First-principles data

## Sc4BiSb2Te (P2/m)
r²SCAN+rVV10 results
real permittivity ε′ at 633 nm: 9.7
imaginary part of the dielectric function at 633 nm: 12

## Sc3CoZn (Fmmm)
r2SCAN meta-GGA results
bulk modulus B: 76 GPa